Calculated properties

1. C20O2I2F8 (P21/c): r2SCAN+rVV10 abs(C_Q) for I 2028 MHz, highest ν_NQR(I) 600 MHz